First-principles data

With HSEsol+SOC, we obtain for Cd2HgZn3S6 (P3m1) (+2% biaxial strain in the (10-10) plane, other dimensions held) a calculated bandgap of 1.57 eV. Calculations on yttrium scandium gallium nitride (YSc2GaN4) (Pm) with hybrid DFT (HSE06) yield a calculated bandgap of 2.83 eV.